Simulation summary

We ran DFT-HSE06 on hydrogen at the selenium position (HSe) in ZnSe (zinc selenide) and found that its minimum H–Zn interatomic distance in charge state +1 is 1.81 Å and its hydrogen displacement from the lattice site in the +1 charge state is 0.80 Å.